Calculated properties

Task: estimate the r2SCAN ΔSCF on r2SCAN+rVV10 geometries result for an O atom (bonded to C; one of 4 alike) of intact adsorbed Mo(CO)6 on fluorinated monoclinic HfO2(001) surface with 7.6 bridging F atoms per nm² (coverage 0.95 per nm²) (remark: its lab check passed, but had no case like this; one of several forms of this termination; the surface is metastable, as it has a lower form).
Answer: binding energy Eb of the oxygen 1s level with respect to the vacuum level of the surface without adsorbates (calibrated to one measured line) 539.90 eV, XPS chemical shift of O 1s from the substrate component 3.46 eV, initial-state contribution to the substrate-referenced oxygen 1s binding-energy shift 2.55 eV and final-state contribution to the O 1s core-level shift relative to the substrate peak 0.91 eV

Q: What does PW6B95-D3(BJ)//ωB97X-D3(BJ) give for WBr5 + PH3 → W(PH2)Br4 + HBr (gas-phase protonolysis) (remark: the same calculation in ωB97M-V missed its lab check on transition metals' reaction enthalpies; strong spin-orbit coupling is left out)?
A: The ΔH of reaction at 298 K is 32.6 kJ mol⁻¹.

Q: What does harmonic transition-state theory on RPBE//rev-vdW-DF2 give for SiH4(ads) → SiH3(ads) + H(ads) on Si-terminated RhSi(011), MnP structure with axes b < a < c, at an Cl precoverage of 8.8 nm⁻² (1.58 nm² cell) (remark: the saddle is mainly another motion than the bond's breaking; the reactant is unbound in this method, so this means little)?
A: The log10(kf/s⁻¹) at 200 °C is 0.0, the log10(kf/s⁻¹) at 300 °C is 1.8 and the log10(kf/s⁻¹) at 400 °C is 3.1.

Task: estimate the transition-state theory on r2SCAN+rVV10 result for the etch step (*O)Si(OH)3 + H2O(g) → *OH + Si(OH)4(g) (H2O breaking the last Si-O back bond; once the site has reacted with 2 H2O) on amorphous Si2N2O with 1.7 × 10¹⁴ NH2/cm², 3.4 × 10¹⁴ OH/cm² and 3.4 × 10¹⁴ NH/cm² (at the Si that starts bonded to O at 1.62, O at 1.62, O at 1.63 and O at 1.63 Å, whose 1.62 Å bond breaks, 1.18 nm² cell) (remark: this method missed its lab check on barriers; its edge-sharing tetrahedra may be unusually reactive; one patch of a glass that a learned potential made; one site of one small amorphous model; the surface is metastable, as it has a lower form).
Answer: base-10 logarithm of the reaction rate in s⁻¹ per unoccupied site, starting from the gaseous reactant at 1 Torr and 25 °C -13.9, base-10 logarithm of the reaction rate in s⁻¹ per unoccupied site, starting from the gaseous reactant at 1 Torr and 250 °C -7.4, base-10 logarithm of the reaction rate in s⁻¹ per unoccupied site, starting from the gaseous reactant at 1 Torr and 600 °C -3.8, log10 of the rate constant in s⁻¹ for passage from the adsorbed state through the TS at 25 °C -12.3, log10 of the rate constant in s⁻¹ for passage from the adsorbed state through the TS at 250 °C -2.0 and log10 of the rate constant in s⁻¹ for passage from the adsorbed state through the TS at 600 °C 3.5

Q: What does transition-state theory on RPBE with PBEsol's prefactor give for Ag/Pt(111) (single adatom, 3% biaxial tensile strain) (remark: not checked against measurements)?
A: The surface-diffusion hop rate per path, lowest-barrier direction, 25 °C is 1.8e+10 s⁻¹ and the surface-diffusion hop rate per path, lowest-barrier direction, 100 °C is 4.6e+10 s⁻¹.

Task: estimate the LAK on r2SCAN geometries result for an In atom (bonded to 5 O at 2.06 to 2.25 Å) in amorphous In-Ga mixed oxide with a molar In-to-Ga ratio of 3:1 (defect-free, quenched sample 6) (remark: such values missed their lab check, which had only other elements; a learned potential made the glass).
Answer: indium-115 quadrupolar coupling C_Q 226 MHz

Q: What does RPBE on r2SCAN geometries give for dissolved Cd in NbN in P-6m2 (rich limits set by the pure elements or spontaneous vacancies, ignoring other compounds) (remark: not checked against measurements; a structure wasn't relaxed in its final electronic state; a lower, disordered structure isn't counted; this route is in doubt)?
A: The Q_int (equilibrium, Nb-rich, from the most stable site) is 10.36 eV and the Q_int (equilibrium, N-rich, from the most stable site) is 12.27 eV.

Task: estimate the HSE06 result for the complex formed by a Ga substitutional on Al and an Al vacancy (Ga_Al–V_Al) in aluminum nitride (charge 0, spin 3/2, about Cs symmetry, nucleus: N with 3 Al at 1.86 to 1.88 Å, with the most spin, mean of 2 alike).
Answer: ¹⁴N Fermi contact hyperfine constant 10.5 MHz, axial part b of the ¹⁴N hyperfine interaction (A∥ = a_iso + 2b) 10.8 MHz, ¹⁴N quadrupole coupling constant e²qQ/h 4.69 MHz, EFG asymmetry parameter η 0.03, N↑ − N↓ in the atom's Voronoi cell 0.706 electrons and site-projected net spin of s character (PAW sphere) 0.020 electrons

Q: What does RPBE//rev-vdW-DF2 give for CH3CH(CH3)OH(ads) → CH3CH(CH3)O(ads) + H(ads) on Ru(0001) at a Cl precoverage of 5.9 nm⁻² (1.02 nm² cell) (remark: any barrier to entering the layer is left out)?
A: The ETS − E(gas-phase reactant) is 1.18 eV.

Q: What does PBE0-D3(BJ)//ωB97X-D3(BJ) give for the reactant complex of the gas-phase abstraction Ru(EtCp)2 + F → Ru(cyclo[C(CHCH3)CHCHCHCH])(EtCp) + HF (doublet) (remark: not checked against measurements)?
A: The enthalpy relative to the separated reactants at 298 K is -165.3 kJ mol⁻¹.

Task: estimate the PBE0-D3(BJ)/SMD//B3LYP-D4 result for the aqueous oxidation of the Si-H bond of SiH-H on an edge of a ten-atom cage cut from silicon and capped with H, as on a (100) face (a cluster model of silicon) by ClO⁻ (3 further explicit waters, etchant at 1 mol/L, multistep oxidation) (remark: this method missed its lab check).
Answer: ΔGRC relative to isolated reactants (T = 25 °C) 44.9 kJ mol⁻¹, G(adduct intermediate) − G(separated reactants) at 25 °C 48.3 kJ mol⁻¹, free-energy barrier height of TS2 vs. free reactants (H–O made, Si–H and O–Cl broken), 25 °C 74.4 kJ mol⁻¹ and relative Gibbs energy of the post-reaction complex (25 °C, separated reactants as zero) -361.5 kJ mol⁻¹

Q: What does r2SCAN on HSE06 geometries give for the complex formed by a N substitutional on O and an O vacancy (N_O–V_O) in cubic yttrium oxide in Ia-3, #206 (charge 0, spin 1/2, about C1 symmetry, nucleus: O with 4 Y at 2.18 to 2.35 Å, 6.21 Å from the atom with the most spin)?
A: The ¹⁷O CQ is -0.86 MHz and the N↑ − N↓ in the atom's Voronoi cell is 0.011 electrons.

Q: What does RPBE on r2SCAN geometries give for the recoil ejection of Si from the surface of amorphous SiO2 surface with a free OH density of 1.4 nm⁻² (kick along the outward normal to the Si atom, which has 4 Si-O bonds to the surface and lies 1.27 Å below the highest atom, 1.45 nm² cell at 0 K) (remark: not checked against measurements; a learned potential made the glass)?
A: The unrelaxed removal energy of neutral Si (all atoms fixed) is 17.97 eV.

Task: estimate the rev-vdW-DF2 result for the reaction CoCp(CO)2* → Co(cyclo[CCHCHCHCH])(CO)2* + H* on Si-terminated CoSi2(111) precovered with 6.1 Co per nm² (1.49 nm² cell).
Answer: r(C···H) of the scissile bond in the transition structure 1.63 Å, transition-state imaginary-mode wavenumber with immobile slab atoms, sign dropped 600 1/cm, net Bader charge on the adsorbate in the activated complex -0.66 e and ΔE_ZPE‡ for the forward reaction -0.12 eV

Q: What does r2SCAN give for the complex formed by a Si substitutional on In and a H interstitial (Si_In–H_i) in CuAu-I ordered In0.5Ga0.5As (In and Ga in alternate (001) planes (the real alloy is mostly random), charge 0, Cs symmetry, local vibrational mode: the highest of 5, mainly a stretch of Si-H)?
A: The ω_harm is 1933 1/cm, the harmonic vibrational frequency (64-site supercell, single k-point) is 1941 1/cm, the harmonic wavenumber with deuterium substituted for the hydrogen atom of the defect is 1387 1/cm and the harmonic frequency with the defect's ²⁸Si replaced by ³⁰Si is 1931 1/cm.

Task: estimate the rev-vdW-DF2//r2SCAN+rVV10 result for the reaction PH3(g) → PH2* + H* (dissociative adsorption; PH2 goes to the In atom and H to the As atom) at two bonded surface atoms (bare In and bare As) on bare GaAs(110) (1.35 nm² cell) (remark: not checked against measurements; the adsorbed state is at another site).
Answer: pre-reaction adsorption energy, negative when bound -0.64 eV

Task: estimate the r2SCAN result for a Ga atom (bonded to 6 O; 3.46 Å from the defect) at an O vacancy holding one H (charge +1; as H on metal; the missing O was bonded to 3 Ga; nearest metals Ga at 1.9 Å, Ga at 1.9 Å, Ga at 2.2 Å, Ga at 3.2 Å and Ga at 3.4 Å) in a-Ga2O3 (remark: such values missed their lab check; a learned potential made the glass).
Answer: ⁷¹Ga quadrupolar coupling constant C_Q -15.8 MHz and EFG asymmetry parameter η 0.54

Q: What does r2SCAN give for the complex formed by an Al substitutional on Si and a P substitutional on Si (Al_Si–P_Si) in 3C-silicon carbide (3C polytype, charge 0, Cs symmetry, atom: the defect's P, with 4 C as neighbours)?
A: The largest principal self-force constant with all other atoms frozen is 32.8 eV/Å², the second-largest eigenvalue of the single-atom Hessian (all other atoms frozen) is 29.6 eV/Å² and the minimum principal value of the onsite force-constant tensor Φii (all other atoms clamped) is 29.3 eV/Å².

Q: What does LAK on r2SCAN geometries give for P-doped Si3Ge (P-4m2, 1.04% of Si sites substituted, 3.8×10²⁰ cm⁻³) (ordered alloy, periodic array of neutral dopants, site beside 4 Si, at the undoped r2SCAN lattice, site symmetry -42m, no spin-orbit coupling) (remark: the same calculation in HSE06 missed its lab check; another form is close in energy, and other methods may prefer it; the sampled k-points may miss some valleys)?
A: The Fermi energy referenced to the VBM is 1.195 eV, the m*e,opt is 0.437 m₀ and the bare plasma energy is 1.09 eV.

Q: What does harmonic transition-state theory on optB88-vdW//rev-vdW-DF2 give for cleavage of SiH2I2* into SiH2I* + I* on a δ-Ni2Si(100) slab (cell axes b < a < c) terminated by Ni and pre-covered by 5.7 Cl per nm² (1.05 nm² cell) (remark: the same calculation in rev-vdW-DF2 missed its lab check on clean surfaces' barriers)?
A: The log10(k_rev/s⁻¹) at 300 °C, per site at unit coverages is -1.3 and the log10(sr) at 300 °C, with sr the reactive sticking coefficient without blocking by the layer is 0.0.

Task: estimate the r2SCAN+rVV10 result for the band of the antisymmetric Mo-O stretch of O bonded to three Mo (the lower in wavenumber of 2 such; one mode per cell) at the reacting site after the step OMe* → O* + CH3* (earlier: OMe is adsorbed alone) on pristine Mo(110) slab (1.1 nm² cell) (remark: the product may have lower forms).
Answer: mean bond distance of the stretching bonds 2.080 Å and interatomic force constant along the bond axis, from the Cartesian Hessian 7.5 eV/Å²

Task: estimate the PBEsol result for randomly placed In atoms on Al sites in Al in Fm-3m (25.0 per 100 lattice sites) (remark: a cell changed shape, which a film might not allow).
Answer: typical In–In NN distance 3.03 Å, typical distance d(In–Al) to the closest Al atom 2.93 Å and typical Al–Al NN distance 2.80 Å

Q: What does HSE06-D3(BJ) on r2SCAN+rVV10 geometries give for one N2 molecule on a free-standing h-BN sheet one atomic layer thick with a hole made by removing 16 atoms in four pyrene-fused rings, its 10 edge atoms each bearing a single H (the relaxed defect's two sides differ, and one is called the upper) (remark: r2SCAN+rVV10 missed its lab check on the few such cases measured)?
A: The upper-side physisorption energy E_ads, negative for binding is -0.116 eV.

Q: What does r2SCAN give for an In atom (neighbours O at 2.08, 2.12, 2.19, 2.21, 2.21 and 2.45 Å; nearest metal Ga at 3.28 Å; 5.79 Å from the defect) at an O vacancy holding one H (charge 0; as H on metal; the missing O was bonded to 1 In and 2 Ga; nearest metals Ga at 1.7 Å, Ga at 1.9 Å, Ga at 3.0 Å, Ga at 3.2 Å and In at 3.3 Å) in amorphous In-Ga mixed oxide with a molar In-to-Ga ratio of 1:2 (remark: not checked against measurements; a learned potential made the glass; it may ionize in a larger cell; this method's Ga and In couplings were 30 to 70% too small in two measured radicals; the isotropic part lacks core polarization; this form is never the stable one in HSE06)?
A: The isotropic part of the ¹¹⁵In hyperfine tensor is 129 MHz, the A_min(¹¹⁵In) (hyperfine principal value of smallest magnitude) is 127 MHz, the ¹¹⁵In A-tensor principal value (middle by absolute value) is 128 MHz and the largest-magnitude principal value of the ¹¹⁵In hyperfine tensor is 132 MHz.

Task: estimate the HISS result for the oxygen vacancy near the interface between nitrided SiO2 and the polar faces of 4H-SiC (5.6 Å into the amorphous SiO2 from interface 1, the Si face, (0001), of 4H-SiC against nitrided SiO2, total charge 0, reaction: Si-Si + H2O → Si-OH + H-Si) (remark: one path at one site in one model; may include a change elsewhere in the stack; not checked against measurements).
Answer: EIS relative to neutral site + H2O(g) -0.11 eV, energy of the transition state with respect to the neutral site plus free H2O 1.05 eV and FS energy referenced to the separated reactants, neutral site and gas-phase H2O -2.60 eV

Task: estimate the HSE06 result for H interstitial in amorphous In-W-O (In:W = 14:1) (156-atom sample no. 5) (remark: a learned potential made the glass; not checked against measurements; the RPA puts such levels lower in energy).
Answer: conduction band minimum minus the (+1/-1) transition level from the lowest formation energy over sites in each charge state (only the hydride included for -1) -1.28 eV and +1/-1 transition level depth below the conduction band edge, from the global-minimum site of each charge state -0.85 eV

Q: What does RPBE give for titanium aluminide in P4/mmm, #123 (L10 structure, in compression along [110], other stresses relaxed)?
A: The true compressive stress at 0.8% compression is 1.22 GPa, the true compressive stress at 2% compression is 3.19 GPa, the true compressive stress at 4% compression is 6.95 GPa, the true compressive stress at 6% compression is 11.3 GPa, the true compressive stress at 8% compression is 16.1 GPa and the true compressive stress at 10% compression is 21.4 GPa.

Q: What does r2SCAN+rVV10 give for wurtzite AlN with Ca on 16.7% of the cation sites and Sn on 16.7% of the cation sites (stress-free, one quasi-random Al32Ca8Sn8N48 cell, lowest unconstrained path found for polarization reversal in 48 formula units) (remark: not checked against measurements)?
A: The transition-state energy for polarization switching, relative to the initial polar state is 62.6 meV per formula unit.

Q: What does HSE06 on r2SCAN geometries give for a Ga atom (bonded to 4 O; 2.82 Å from the defect) at an O vacancy holding one H (charge +1; as H on metal; the missing O was bonded to 1 In and 2 Ga; nearest metals Ga at 1.9 Å, In at 2.3 Å, Ga at 2.8 Å, In at 3.5 Å and In at 3.6 Å) in amorphous In-Ga mixed oxide with a molar In-to-Ga ratio of 1:1 (remark: such values missed their lab check; a learned potential made the glass)?
A: The ⁷¹Ga quadrupolar coupling constant C_Q is 23.8 MHz.

Q: What does RPBE on rescaled r2SCAN geometries give for a free-standing 1.24 nm thick (010) film of TiSi2 in Fddd (with a the shortest axis and c the longest, 18 atomic layers, both faces Si-terminated and cut 0.72 Å above the next Ti layer, with 4.9 F atoms/nm² adsorbed in an ordered layer on the top face) (remark: not checked against measurements)?
A: The surface binding energy per adsorbed F atom with respect to ½ F2 (negative if favourable, not ZPE-corrected) is -4.06 eV.

Q: What does rev-vdW-DF2 on r2SCAN+rVV10 geometries give for one HF molecule in amorphous SiOₓ with x = 1.75 (modelled as Si40O70) (at one cell's lowest site, centred 2.53 Å from the nearest atom of the undisturbed glass, closest contact H to O 1.64 Å) (remark: not checked against measurements; the glass is a bond-switching model)?
A: The ΔE_sol (free gas → dissolved state, negative if exothermic) is -0.46 eV.

Q: What does r2SCAN with semicore states give for an O atom (bonded to 1 In and 2 Zn at 1.93 to 2.02 Å) in amorphous In-Zn mixed oxide with a molar In-to-Zn ratio of 1:3 (defect-free, quenched sample 6) (remark: such values missed their lab check; a learned potential made the glass)?
A: The ¹⁷O quadrupolar coupling constant C_Q is 2.32 MHz.